Calculated properties

Crystal & Space group & Case & Theory & Remark & Result \\
\hline
SrMg2Sb2 & P-3m1 & self-trapped hole & r2SCAN+rVV10 & no self-trapped carrier was found & stabilisation energy of the self-trapped state 0.00 eV \\
orthorhombic PdS2 & - & hole trapped by its own lattice distortion & r2SCAN+rVV10 & no self-trapped carrier was found & stabilisation energy of the self-trapped state 0.00 eV \\
Rb2In2Te6O16 & P-1 & excess electron self-trapped as a small polaron & DFT-r2SCAN & - & stabilisation energy of the self-trapped state 0.76 eV; depth of the level below the bottom of the conduction band 2.16 eV; energy cost of the lattice distortion 1.40 eV; hopping barrier 0.11 eV \\
Na2Ge3P3 & C2/m & hole trapped by its own lattice distortion & DFT-r2SCAN & no self-trapped carrier was found & stabilisation energy of the self-trapped state 0.00 eV \\